Simulation summary

Within r²SCAN, tetragonal Al2GaIn2P5 [I-4m2] (+0.75% shear, axes [110] and [001]) (remark: without LO-TO splitting) is found to have a highest zone-center phonon frequency of 443 cm⁻¹.